{"formula": "Mn2YLiS4", "sg": "P2/m", "xc": "r2SCAN", "V/N [Å^3/atom]": 19}
{"formula": "Ga3Co8Ta5", "sg": "Pm-3m", "xc": "r2SCAN", "highest magnetic moment on any atom [Bohr magnetons]": 1.32, "magnetic polarization J [T]": 0.54, "abs(P(EF)) [%]": 97, "lowest energy among non-FM spin configurations, referenced to FM [meV per magnetic atom]": 38}
{"formula": "Mn2ZnF6", "sg": "Pbcn", "xc": "r2SCAN", "V/N [Å^3/atom]": 12}
{"formula": "N2S7O5", "sg": "P1", "xc": "r2SCAN+D4", "V/N [Å^3/atom]": 19}